Computed values

With r²SCAN, we obtain for Ti5As3 (Pnma) a crystal density of 6.03 g/cc, a decomposition energy (negative if stable) of 24 meV per atom, a cohesive energy Ec of 4.98 eV per atom and a total DOS at the Fermi energy of 0.72 per eV per atom.
With r²SCAN, we obtain for SrTa2O3(PO4)2 (R-3m) a volume per atom of 14 Å3/atom.
With r²SCAN, we obtain for CrB-type nickel monoboride (111) (remark: on (111), N next to B, H to Ni) an activation barrier Ea for NH3(ads) dissociation calculated with the r2SCAN functional of 1.08 eV, a NH3 dissociation barrier starting from the gas-phase molecule at the r2SCAN level of 0.18 eV and an ETS for NH3 dissociation in r2SCAN of 0.185 eV.
Calculations on defect chalcopyrite mercury gallium telluride with r2SCAN+rVV10 yield a crystal density of 6.34 g/cc, a decomposition energy (negative if stable) of -20 meV per atom and a cohesive energy Ec of 2.75 eV per atom. Experiment gives it a density of 6.42 g/cm³ (tetragonal defect chalcopyrite type, directly measured density).
Calculations on Mg3Hg12FeS16 (I-43m) with r2SCAN+rVV10 (remark: the magnetic order is undecided) yield a magnetic moment per atom of 0.0 μB/atom.
With r²SCAN, we obtain for the (11-26) surface of ErLu2Fe9 (R-3m) an E_surf of 1.9 J/m^2.
With PBEsol, we obtain for YGa (Cmcm) a shear modulus μ of 45 GPa and a tensile modulus of 113 GPa.
Calculations on In(Ti) in titanium orthosilicate (F-43m) with r2SCAN, against HSE06's band edges yield a defect acceptor level above the valence band edge of 2.10 eV and a deepest defect transition level, from the nearer of the VBM and CBM of 2.10 eV.